Simulation summary

Task: estimate the HISS result for a Si vacancy with added H near the interface of nitrided SiO2 on 4H-SiC(11-20) (2.2 Å into the 4H-SiC from interface 1) (remark: one site in one model; the passivant doesn't stay bonded at the defect; the defect moves or rebonds away from this site; includes a wider rearrangement of the stack; its rebonding leaves an atom further out short of a bond; its depth differs with its charge; the same calculation in HSE06 missed its lab check).
Answer: transition level above valence band of 4H-SiC (+3/+2) 0.93 eV